DFT results

Crystal, System, Method, Energy relative to the unstrained cell [meV/atom], "Mean in-plane stress, positive in tension [GPa]"
CuAu-I-type GaAs0.5Sb0.5, -1.2% biaxial strain in the (001) plane, r²SCAN, 2.504, -1.321